Calculated properties

CoPtAl2 [Imm2] was studied in MS2 (remark: doubtful: it includes the strain energy of another functional's geometry), where its formation energy per atom equals -0.79 eV atom⁻¹.
Na3AgS2 [Ibam] (+1% biaxial strain in the (001) plane) was studied in HSE06@PBE, where its computed E_g equals 3.26 eV.
Sn2S3Se [Pmc2_1] (-1.2% [010] uniaxial strain) was studied in LDA (remark: doubtful), where its hole effective mass (harmonic mean over directions) equals 0.918 m_e.
Within PBE+D4, Cd2ZnCl6 [P-3m1] (+1.5% uniaxial strain along [11-20]) is found to have a computed minimum vertical band gap of 3.650 eV.
Ba2EuGd4O9 [R3] was studied in PBE+U, where its length of lattice vector a equals 6.149 Å and its c-axis lattice parameter equals 25.96 Å.
Within LDA, MnBiTe3 [C2/m] (shear strain of +4.5% between the [001] and [010] directions) (remark: doubtful) is found to have a mean density of states in a window of roughly ±0.2 eV centred on E_F of 0.251 states/eV per atom.
Within PBEsol, NaSbTe2 [R-3m] (+2.4% [0001] uniaxial strain) is found to have a strain energy of 1.493 meV atom⁻¹ and a uniaxial stress (+ tensile, − compressive) of 0.732 GPa.
TaVO5 [Pm] (pressurized to 3 GPa) was studied in r2SCAN, where its length of lattice vector a equals 3.749 Å, its b equals 3.599 Å, its c-axis lattice parameter equals 6.320 Å, its mass density equals 6.177 g/cm3, its mean NN distance equals 1.808 Å and its volume change equals -3.244 %.
Cd2STe [R3m] was studied in Stillinger-Weber (force field), where its V/N equals 29.1 Å3/atom.
Within PBE, Ta3Mo3N4 [P4mm] (+0.5% [110] uniaxial strain) is found to have a mean density of states in a window of roughly ±0.2 eV centred on E_F of 0.341 states/eV per atom, a strain energy of 0.567 meV atom⁻¹ and a uniaxial stress (+ tensile, − compressive) of 2.859 GPa.
CsTaTe3 [P63/mmc] was studied in r2SCAN+rVV10 (remark: doubtful: it includes the strain energy of another functional's geometry), where its formation energy per atom equals -0.74 eV atom⁻¹.
A sheet of Ga2BiSbSe3Te3 was studied in LDA (remark: doubtful), where its E_vac − E_VBM equals 5.55 eV.
Within LAK, Al3GaO6 [R32] (remark: doubtful: it includes the strain energy of another functional's geometry) is found to have an E − E(R3 ordering) of 1.377 meV atom⁻¹.
BSbO4 [I-4] was studied in SevenNet-0+D3(BJ) (machine-learned potential), where its bulk modulus B equals 35 GPa.
α-MnTe (-3% biaxial strain parallel to (0001), zero out-of-plane strain) was studied in LDA, where its net magnetic moment μ equals 0.00 μB per atom.
Within MACE-MPA-0+D3(BJ) (machine-learned potential), CuAlTi2O6 [R3] is found to have a shear modulus (VRH average) of 78.74 GPa, a Young's modulus E in the Hill approximation of 209.0 GPa, a C11 of 350.0 GPa, a C12 of 189.2 GPa, a C13 of 118.6 GPa and a C33 of 286.8 GPa.
Sr2PbSnO6 [Fm-3m] was studied in MACE-MPA-0 (machine-learned potential), where its V/N equals 14.8 Å3/atom.
Within PBEsol, α-B6O (-1.5% [0001] uniaxial strain) is found to have a strain energy of 2.455 meV atom⁻¹ and a uniaxial stress (+ tensile, − compressive) of -7.022 GPa.
Nb8Al2C3N3 [P-3m1] (+1.5% uniaxial strain along [0001]) was studied in MACE-MPA-0 (machine-learned potential), where its V/N equals 12.9 Å3/atom.
Ta3W2Ru5 [P2/m] (pressurized to 16 GPa) was studied in r2SCAN, where its mean density of states in a window of roughly ±0.2 eV centred on E_F equals 0.547 states/eV per atom.
rutile GeO2 [P4_2/mnm] (-1.6% [100] uniaxial strain) was studied in PBE, where its softest optical mode frequency at q = 0 (negative if unstable) equals 153.3 cm⁻¹.
Ga4Se3S [P3m1] was studied in HSE06@PBE, where its computed E_g equals 1.75 eV.
Within PBEsol, BaSrRuTiO6 [I-4m2] is found to have a mean density of states in a window of roughly ±0.4 eV centred on E_F of 0.307 states/eV per atom, a spin polarisation in the vicinity of the Fermi level of -43.26 % and a maximum local spin moment of 1.310 μB.
Within PBE0@PBE, pyrite-type SnO2 (biaxially strained by +2% in the (111) plane) is found to have a computed minimum vertical band gap of 2.122 eV. In experiments on unstrained SnO2 (P42/mnm), the band gap is 3.5 eV (approximate).